TiSn2S3Se3 (Cm) by r2SCAN+rVV10 => formation energy -0.76 eV per atom
ordered AlSe0.5S0.5 (R3m, rhombohedral), on the lattice of Ga2SeS by r2SCANh => computed energy band gap 1.91 eV
HgZnSe2 (P3m1), -0.5% biaxial strain in the (0001) plane by r2SCAN meta-GGA => out-of-plane strain ε_⊥ for the (0001) orientation 0.366 %
ordered TaS0.5Se1.5 (R3m, rhombohedral), -1.5% biaxial strain in the (0001) plane by PBE+D3(BJ) => energy difference ΔE with respect to the unstrained lattice 6.424 meV per atom, average of the two in-plane principal stresses (tension taken as positive) -3.339 GPa
dipalladium silicide (Pd2Si) (P6_3/mmc, hexagonal), at 16 GPa by DFT (PBEsol) => electronic DOS in a window of about ±0.2 eV centered on the Fermi energy 0.400 states/eV per atom
CeNO4 (Cmcm, orthorhombic), -1.5% uniaxial strain along [100] by DFT (PBE) => largest local magnetic moment (spin contribution) 0.537 Bohr magnetons, energy difference ΔE with respect to the unstrained lattice 0.900 meV per atom, uniaxial stress (tension positive) -0.956 GPa
PbSi2 (P3m1, trigonal) by r2SCAN meta-GGA => electronic DOS in a window of about ±0.2 eV centered on the Fermi energy 0.064 states/eV per atom
CoFe3 (R-3m, rhombohedral), +0.5% uniaxial strain along [11-20] by DFT (PBE) (remark: doubtful) => electronic DOS in a window of about ±0.2 eV centered on the Fermi energy 1.540 states/eV per atom, spin polarization near the Fermi level 13.57 %, energy difference ΔE with respect to the unstrained lattice 0.172 meV per atom
potassium hexabromoselenate(IV) (K2SeBr6) (Fm-3m, cubic), -1% uniaxial strain along [111] by GLLB-SC (remark: doubtful) => average electron effective mass 0.40 mₑ
InScC3N6 (R3c, rhombohedral) by r2SCAN meta-GGA => average electron effective mass 1.06 mₑ
InPt5Si (P4/mmm, tetragonal) by r2SCAN meta-GGA => average volume per atom 15.9 A^3/atom
titanium orthosilicate (TiSiO4) (P2, monoclinic) by r2SCAN+rVV10 (remark: doubtful) => hole conductivity effective mass (directional harmonic mean) 2.059 mₑ